Calculated properties

compound; space group; case; functional; mean-field Néel temperature from disordered spins [K]
FeGa6Ge2; P-62m, #189; transition: Néel; r2SCAN disordered spins; 402